Crystal & Case & Method & Transition-state interatomic distance of the B–Si bond made in the reaction [Å] & Transition-state interatomic distance of the Cl–Si bond made in the reaction [Å] & TS bond length of the B–Cl bond that is cleaved [Å] & Lower bound on the imaginary frequency of the transition state [cm⁻¹] \\
\hline
H-covered Si(110) surface, apart from the reacting sites & reaction BCl3(g) → BCl2* + Cl* (dissociative adsorption) at two bonded surface atoms (bare Si and bare Si), 1.25 nm² cell & r2SCAN+rVV10 & 3.15 & 2.83 & 1.80 & 110 \\